Simulation summary

r²SCAN+rVV10 predicts that Hg_Al in AlCrF₆ (P3̄1c, No. 163) (substitution level 1/6) has an energy of substitution of 10.7 eV.
PET-OMat-S (machine-learned potential) predicts that Au substituting for Cu (site 2 of 3) in Y6CoCu5 (C2/m) (1 in 10) has an energy of substitution of -1.2 eV.
r²SCAN gives Pb_Al (next to 1 Au and 3 Ge) in Al₄AuCaGe₂ (R3̄m, No. 166) (substitution level 1/16) an energy of substitution of 1.4 eV.
GGA-PBEsol predicts that Ni_Ir in Ir₂MnV (P4/mmm, No. 123) (substitution level 1/16) (remark: doubtful) has an energy of substitution of 0.4 eV.
N12 predicts that Zn_Hg in stannite-type HgCu₂GeTe₄ (substitution level 1/4) (remark: doubtful: it includes the strain energy of another functional's geometry) has an energy of substitution of -0.4 eV.
MACE-MPA-0 (machine-learned potential) predicts that As_Ge (5-fold site) in PtPdCaGe₂ (Cmme, No. 67) (substitution level 1/12) has an energy of substitution of -0.1 eV.
MACE-MPA-0 (machine-learned potential) predicts that Pb substituting for Ge in Mg3Sc3CuGe2 (P31m) (1 in 6) has an energy of substitution of 1.1 eV.
r²SCAN predicts that H_N (site 2 of 3) in VNb₄N₅ (P6̄m2, No. 187) (substitution level 1/20) has an energy of substitution of 4.7 eV.